Computed values

| crystal | system | functional | remark | result |
|---|---|---|---|---|
| TaH3Cp2 adsorbed on N-terminated ε-TaN(10-11) | - | RPBE//rev-vdW-DF2 | the same calculation in rev-vdW-DF2 missed its lab check; an adsorbate's ring lies on the surface, and has nearly left its metal | adsorption energy (negative if bound) -1.39 eV; formation energy (against Ta(s), CH4(g) and H2(g)) 10.93 eV |
| SiH$_3$CH$_3$ adsorbate on Si-terminated TaSi$_2$(10$\bar{1}$2) bearing 6.5 I atoms nm⁻² | supercell area of 1.53 nm² | rev-vdW-DF2 | this method missed its lab check on clean surfaces; the surface itself rearranges; an adsorbed state may be short-lived | adsorption energy (negative if bound) -0.26 eV |
| Co(tmeda)Cl2 adsorbed on Co/Si-terminated CoSi(100) precovered with 6.4 Cl per nm² | 1.56 nm² cell, tmeda: tetramethylethylenediamine | optB88-vdW//rev-vdW-DF2 | the same calculation in rev-vdW-DF2 missed its lab check on clean surfaces | adsorption energy (negative if bound) -1.42 eV |
| NO on Ru(0001) precovered with C6H10 (2,3-dimethylbutadiene) at 1.3 per nm² | 1.59 nm² cell, dmbd: 2,3-dimethylbutadiene | optB88-vdW//rev-vdW-DF2 | the same calculation in rev-vdW-DF2 missed its lab check on clean surfaces | adsorption energy (negative if bound) -2.94 eV |
| SiHMe3 adsorbed on bare In0.5Ga0.5As(110) | not dissociated, surface concentration 0.69E14 cm-2 | rev-vdW-DF2//r2SCAN+rVV10 | the same calculation in r2SCAN+rVV10 missed its lab check; the alloy is an ordered stand-in | adsorption energy (negative if bound) -0.56 eV |
| H$_2$ adsorbate on Si-terminated CoSi$_2$(111) bearing 9.9 Cl atoms nm⁻² | supercell area of 1.12 nm² | RPBE//rev-vdW-DF2 | the same calculation in rev-vdW-DF2 missed its lab check on clean surfaces; the surface itself rearranges; the layer rearranges into a lower form than its reference; may include a further rebuilding of the surface | adsorption energy (negative if bound) 0.01 eV; change in adsorption energy from the clean surface (positive if weaker) 0.00 eV |
| BH$_3$ adsorbed on the Rh (100) facet | - | RPBE//rev-vdW-DF2 | the same calculation in rev-vdW-DF2 missed its lab check | adsorption energy (negative if bound) -2.22 eV |
| NH2 adsorbed on hydroxylated MgO(111), with 13.1 bridging OH per nm² | coverage 1.09 per nm², intact | ωB97M-V//r2SCAN+rVV10 | not checked against measurements | adsorption energy (negative if bound) -0.28 eV |
| NbCl$_5$ adsorbate on Si-terminated NbSi$_2$(10$\bar{1}$2) bearing 5.2 I atoms nm⁻² | supercell area of 1.53 nm² | RPBE//rev-vdW-DF2 | the same calculation in rev-vdW-DF2 missed its lab check on clean surfaces | adsorption energy (negative if bound) 0.27 eV |
| incoming I atom adsorbed on Ir(111) with 11.6 F per nm² already on the surface | supercell area of 1.03 nm² | RPBE//rev-vdW-DF2 | the same calculation in rev-vdW-DF2 missed its lab check on clean surfaces | adsorption energy (negative if bound) -2.73 eV; change in adsorption energy from the clean surface (positive if weaker) -0.36 eV |
| Sn(NMe2)4 adsorbed on bare Cu2O(111) | not dissociated, surface concentration 0.81E14 cm-2 | HSE06-D3//r2SCAN+rVV10 | not checked against measurements | adsorption energy (negative if bound) -3.86 eV |
| HI adsorbed on Ni-terminated δ-Ni2Si(100) (axes b < a < c) precovered with 6.7 I per nm² | 1.05 nm² cell | optB88-vdW//rev-vdW-DF2 | the same calculation in rev-vdW-DF2 missed its lab check on clean surfaces | adsorption energy (negative if bound) -0.70 eV; change in adsorption energy from the clean surface (positive if weaker) 0.07 eV |
| BF$_3$/GaN(0001) with OH and H$_2$O on the top-layer Ga atoms in a 3:1 ratio | not dissociated, surface concentration 0.95E14 cm-2 | r2SCAN+rVV10 | not checked against measurements; the slab has an unscreened polarization field; the surface is metastable, as it has a lower form | adsorption energy (negative if bound) -1.48 eV |
| Mo(CO)6 adsorbed on bare monoclinic HfO2(001) | coverage 0.95 per nm², intact | rev-vdW-DF2//r2SCAN+rVV10 | not checked against measurements; the surface is metastable, as it has a lower form; a bond of the surface opens | adsorption energy (negative if bound) -1.71 eV |
| N$_2$H$_4$(ads) on PF$_3$-precovered Mo(110) with a PF$_3$ areal density of 3.6 × 10^14 cm⁻² | supercell area of 1.12 nm² | r2SCAN+rVV10//rev-vdW-DF2 | the same calculation in rev-vdW-DF2 missed its lab check on clean surfaces | adsorption energy (negative if bound) -2.53 eV; change in adsorption energy from the clean surface (positive if weaker) -0.66 eV |
| CH3CHCH2 adsorbed on Si/Ti-terminated Ti5Si3(0001) | - | rev-vdW-DF2 | this method missed its lab check; the program warned about an electronic state | adsorption energy (negative if bound) -1.87 eV; formation energy (against CH4(g) and H2(g)) 0.97 eV |
| SiH$_2$Cl$_2$ adsorbate on Si-terminated NiSi$_2$(111) bearing 8.7 Cl atoms nm⁻² | supercell area of 1.15 nm² | rev-vdW-DF2 | this method missed its lab check on clean surfaces; the surface itself rearranges | adsorption energy (negative if bound) -0.25 eV; change in adsorption energy from the clean surface (positive if weaker) 0.11 eV |
| BCl$_3$/β-Si$_3$N$_4$(0001) with 6.0 Cl nm⁻² and 6.0 NH nm⁻² | not dissociated, surface concentration 0.67E14 cm-2 | rev-vdW-DF2//r2SCAN+rVV10 | not checked against measurements | adsorption energy (negative if bound) -0.25 eV |
| Al(CH$_3$)$_3$* on Al/Ni-terminated NiAl(110) bearing 1.2 pre-adsorbed 1-dimethylamino-2-propoxide (dmap) ligands per nm² | 1.64 nm² cell, dmap: 1-dimethylamino-2-propoxide | rev-vdW-DF2 | this method missed its lab check on clean surfaces; the layer rearranges into a lower form than its reference; the search may have missed a lower arrangement of the layer | adsorption energy (negative if bound) -1.03 eV |
| atomic Cl adsorbed on Ni/Si-terminated NiSi(111) precovered with 0.6 iPr-dad per nm² | 1.54 nm² cell, iPr-dad: 1,4-diisopropyl-1,4-diazabutadiene | rev-vdW-DF2 | this method missed its lab check on clean surfaces | adsorption energy (negative if bound) -3.90 eV |
| OH on clean Nb(110) | not dissociated, surface concentration 0.81E14 cm-2 | rev-vdW-DF2 | the same calculation in r2SCAN+rVV10 missed its lab check | adsorption energy (negative if bound) -5.09 eV |
| Ti(C$_6$H$_6$)$_2$ coadsorbed with a pre-existing CH$_3$ adlayer (7.7 per nm²) on Si-terminated C54-TiSi$_2$(111) | supercell area of 1.82 nm² | optB88-vdW//rev-vdW-DF2 | the same calculation in rev-vdW-DF2 missed its lab check on clean surfaces; the surface itself rearranges | adsorption energy (negative if bound) -0.74 eV |
| CH$_4$ on copper (100) covered by half a monolayer of Cl in fourfold hollow sites (c(2×2) overlayer) | not dissociated, surface concentration 0.99E14 cm-2 | r2SCAN+rVV10 | not checked against measurements | adsorption energy (negative if bound) -0.13 eV |
| Al(CH3)2Cl adsorbed on Al-terminated RuAl(100) precovered with 14.9 Al per nm² | 1.07 nm² cell | RPBE//rev-vdW-DF2 | the same calculation in rev-vdW-DF2 missed its lab check on clean surfaces; the layer is metastable | adsorption energy (negative if bound) -0.54 eV; change in adsorption energy from the clean surface (positive if weaker) 0.34 eV |